Ti4MoRu3 (P4/mmm) | r²SCAN | electronic DOS in a window of about ±0.2 eV centered on the Fermi energy 0.553 states/eV per atom
Zr2IrCo3 (R-3m) | RPA@r2SCAN | E_f -0.44 eV per atom
ZrGeO4 (Cmmm), -1.5% biaxial strain in the (001) plane | rigid-ion Morse (force field) | elastic strain energy 8.250 meV per atom | average in-plane stress (tensile positive) -8.115 GPa
ordered ZnS0.8Te0.2 (P3m1), [1-100] axis strained uniaxially by -2% | HSE | calculated E_g^dir 0.952 eV | elastic strain energy 2.345 meV per atom | uniaxial stress (tension positive) -1.724 GPa
B3 beryllium telluride, [001] axis strained uniaxially by +1% | r²SCAN | directionally averaged lattice thermal conductivity κ_L at 300 K 76.39 W/m·K | basal-plane (⊥ c) lattice thermal conductivity at T = 300 K 76.62 W/m·K | κ_ph ∥ c at 300 K 75.92 W/m·K | directionally averaged lattice thermal conductivity at 300 K without isotope scattering 150.5 W/m·K
KCaI2Br (P1), biaxially strained by +3% in the (001) plane | r2SCAN+D4+SOC | calculated E_g^dir 4.387 eV
TaMo6 (R-3m) | GGA-PBEsol (remark: without LO-TO splitting) | highest-frequency Γ mode without LO–TO splitting 235 cm-1
Ti2ZrS4Se2 (P3m1) | HSE06+D3(BJ) | volume 19.7 Å3/atom
La2CdAl7 (P4mm) | DFT-LDA | volume 20.6 Å3/atom
HfZrCS (P63mc) | PET-MAD-S 1.6 (machine-learned potential) | stiffness matrix element C44 129.2 GPa | ν_VRH 0.203 | polycrystalline longitudinal sound velocity 5.999 km/s | transverse sound velocity v_t of the polycrystalline aggregate 3.661 km/s | elastic-constant Debye temperature T_D 485.8 K
ordered Ga0.8Al0.2Sb0.8As0.2 (I-4m2) | HISS+SOC | volume 27.2 Å3/atom
TiGaB (P-6m2) | r2SCAN+D3(BJ) | volume 12.0 Å3/atom
Ru3Pt2Ni (P4/mmm), biaxially strained by -0.75% in the (100) plane | HSE | electronic DOS in a window of about ±0.2 eV centered on the Fermi energy 0.874 states/eV per atom | elastic strain energy 2.519 meV per atom | average in-plane stress (tensile positive) -3.903 GPa
Cu3NbSe3Te (R3m) | r²SCAN | volume 23.6 Å3/atom
CsYW2O8 (P-3m1) | r²SCAN (remark: doubtful) | directional harmonic mean hole mass ⟨1/m_h*⟩⁻¹ 3.504 m_0
TiPdS2 (R-3m) | GGA-PBEsol | bulk modulus B_0 95 GPa
Ba2ZnCdSn2 (C2/m) | HSE (remark: doubtful: the cell and its end members may not have kept one structure) | E_mix (ref. BaZnSn and BaCdSn, both P63/mmc) 4.054 meV per atom
tantalum diantimonide (I4/mmm) | r²SCAN | ρ × λ parallel to the c axis 11.48 10⁻¹⁶ Ω m²
ordered Hf0.5Ti1.5SiC3 (P3m1), biaxially strained by -1.5% in the (0001) plane | GGA-PBEsol (remark: without LO-TO splitting) | highest-frequency Γ mode without LO–TO splitting 797 cm-1
Ti2W (I4/mmm) | EAM (force field) | wavenumber of the lowest-lying optical phonon at the Brillouin zone centre (negative if imaginary) 180.7 cm-1
SnSi2Ge2 (Cm), at 1.5 GPa | GFN1-xTB (tight binding) | wavenumber of the lowest-lying optical phonon at the Brillouin zone centre (negative if imaginary) 39.62 cm-1
Al4NAs2P (P3m1) | r²SCAN (remark: doubtful: the gap is so narrow that the bands may be inverted) | effective mass of electrons 0.17 m_0
InGa2AlSb2As2 (Cm), -2% uniaxial strain along [001] | GGA-PBEsol (remark: without LO-TO splitting) | highest-frequency Γ mode without LO–TO splitting 342 cm-1
Li2TlInI4 (P2/m) | r2SCAN+rVV10 | volume 33.5 Å3/atom